Computed values

Calculations on Ru6CuP4 in P-6m2 with r²SCAN yield a Drude plasma energy ħΩ_p of 2.81 eV, a root mean square (RMS) electron velocity on the Fermi surface of 3.37 ×10⁵ m/s, a product of resistivity and mean free path of 22.4 ×10⁻¹⁶ Ω m², a smallest principal plasma frequency of 2.22 eV, a largest intraband plasma frequency of 3.73 eV and a best-axis ρλ of 12.4 ×10⁻¹⁶ Ω m².